Simulation summary

| Formula | Symmetry | System | Method | Result | expt. |
|---|---|---|---|---|---|
| ScAlO3 | R3c | - | LDA | shear modulus 108 GPa; Young's modulus 275 GPa | ScAlO3 (perovskite, Pnma): shear modulus = 140 GPa (isotropic aggregate value) |
| LaWN3 | Pna21 | (010) surface | r2SCAN | surface energy 1.43 J/m2 | - |
| Co3PtN | Cmcm | - | r2SCAN | computed band gap 0.00 eV | - |
| BaW2O7 | P-3 | - | r2SCAN+rVV10 | volume 14.8 Å³/atom | - |
| Sr2MnO3I | P4/nmm | - | r2SCAN+rVV10 | exfoliation energy 17.2 meV/Å² | - |
| Cu2SiSe3 | Imm2 | - | HSE06 | computed band gap 0.52 eV | - |
| BiAs3O6 | P-1 | - | r2SCAN | bulk modulus 19 GPa | - |
| MgScInS4 | Imma | - | HSE06 | computed least direct gap 2.56 eV; computed band gap with spin-orbit coupling 2.55 eV | - |
| Ni3Pt6InSn2Sb6 | P-62m | - | r2SCAN | density 11.58 g/cm³; energy above competing phases 16 meV/atom; cohesive energy 4.47 eV/atom; states at Fermi level 0.44 per eV per atom | - |
| Mg3Ta8Os3Ir5Al3Sn5 | R3m | - | r2SCAN | magnetic moment 0.00 μB/atom | - |
| Na2LiTl3Cu2In2S10 | C2 | - | r2SCAN | volume 24.2 Å³/atom | - |
| Mo3P4 | P63/mmc | - | r2SCAN | density 6.61 g/cm³; energy above competing phases 123 meV/atom; cohesive energy 4.87 eV/atom; states at Fermi level 0.33 per eV per atom | - |